Calculated properties

Formula, Space group, Method, Remark, Result
KO₆Si₂V, "Pnma, no. 62", r2SCAN+U+rVV10, -, formation enthalpy -2.8 eV per atom
BeMoO4, P-1, r2SCAN+rVV10, -, formation enthalpy -2.4 eV per atom
BCr₂Ge (101̄0), "P6₃/mmc, no. 194", r²SCAN, -, work function 4.6 eV
Cu₃Li₇Na₄SnTe₉ (710), "C222₁, no. 20", r²SCAN, perhaps lowered by a distortion, E_surf 0.3 J m⁻²